DFT results

PBEsol+DMFT predicts that Sr2CuO2F2 (space group Fmmm) (remark: doubtful: the run may have ended in a false, metastable or unconverged electronic or spin state) has a largest lasting moment of a d shell in the paramagnet of 0.228 μB, a largest instantaneous moment of a d shell of 0.773 μB and a mass enhancement of the quasiparticles of 1.929.
PBEsol gives neutral palladium on the platinum site (PdPt) in Pt-Pd compound Pt2Pd7 (space group P-62m, no. 189) (cell size N_atoms = 27) a density of states within about 0.4 eV of the Fermi level of 1.732 states/eV per atom.
HSEsol predicts that a two-dimensional structure of ordered SnS0.5Se1.5 (space group R-3m, no. 166) (1L) (remark: doubtful: this k-mesh is coarse for a metal) has an electron affinity of 5.25 eV.
HISS gives a (11-20)-oriented surface of Nb-W-Mo compound Nb4W2Mo3 (space group P-3m1, no. 164) (d_slab = 9.0 Å) (remark: doubtful: it includes the strain energy of another functional's geometry) a surface energy of 3.15 J/m².
HSE06 gives ordered Fe2CoSn0.5Si0.5 (space group P-4m2, no. 115) (remark: doubtful) a volume of 12.7 Å³ per atom.
HSE06 gives the ordered Cd0.2Hg0.8Se0.8Te0.2 (100) surface (space group I-4m2, no. 119) (d_slab = 6.6 Å) an electron affinity of 4.31 eV.
PBEsol predicts that the (110) surface of Fe3Ge (space group Fm-3m) (6.0 Å film) (remark: doubtful) has a spin polarisation near the Fermi level of -36.60 %.
r2SCAN+rVV10 gives a rhodium-for-nickel substitution (RhNi) in Pt-Ni-Cu compound PtNiCu2 (space group I4/mmm, no. 139) (sublattice concentration 1/8) (remark: doubtful: the cells may be in different spin or electronic states, so their differences needn't come from the stated change) a substitution energy of 0.29 eV.
HSE06+D3(BJ) gives magnesium vanadium iodide (Mg2VI6) (space group C2/m, no. 12) (remark: doubtful) a mean electron effective mass of 0.59 electron masses.
HSE06 predicts that ordered In0.5Al1.5NP (space group P3m1, no. 156) (remark: doubtful: it includes the strain energy of another functional's geometry) has a formation energy of -0.44 eV per atom.
r2SCAN gives the Au-Cu-Sn compound AuCu7Sn8 (space group P2/m, no. 10) a density of states within about 0.4 eV of the Fermi level of 0.315 states/eV per atom.
PBEsol gives a zinc-for-indium substitution (ZnIn) in a sheet of InGeS3 (sublattice concentration 1/8) a net spin moment of the cell of 0.985 μB and a largest spin moment on one atom of 0.046 μB.
r2SCAN predicts that the lithium borocarbide (11-20) surface (space group P63/mmc, no. 194) (d_slab = 4.1 Å) has an ionization potential of 3.97 eV.
PET-OMat-S+D3(BJ) (machine-learned potential) gives a neutral I vacancy (next to 1 Ge) in Cs2GeI4 (space group I4/mmm) (35-atom cell, from the pure elements) a formation energy of 2.01 eV.
PET-OMat-S (machine-learned potential) gives the Nb-V-Au compound NbVAu (space group Cmmm, no. 65) a bulk modulus of 171 GPa.
SevenNet-0 (machine-learned potential) predicts that Cd3SbBr3 (space group Pm-3m, no. 221) has a volume of 29.7 Å³ per atom.